{"compound": "ordered Si0.5Ge0.5Bi3O7", "space_group": "#5", "method": "r²SCAN", "average distance d_avg from Ge to the 6 nearest atoms [Å]": 1.942, "average distance d_avg from Si to the 6 nearest atoms [Å]": 1.840}
{"compound": "hexagonal LiO", "space_group": "P63/mmc", "system": "Br substituting for Li (site 2 of 2), 1 in 16", "method": "HSE06", "remark": "doubtful: it includes the strain energy of another functional's geometry", "substitution energy E_sub [eV]": 6.2}
{"compound": "arsenopyrite-type iridium dinitride", "system": "B_N center (site 1 of 2), 1 in 24", "method": "r²SCAN", "substitution energy E_sub [eV]": 0.1}
{"compound": "ScAl4N5", "space_group": "I-4m2", "system": "neutral Al interstitial, 50-atom cell", "method": "PBEsol", "remark": "doubtful: the moment doesn't fit the electron count, so bands are partly filled on this k-mesh", "net spin magnetisation per cell [μ_B]": 0.851, "maximum local spin moment [μ_B]": 0.172}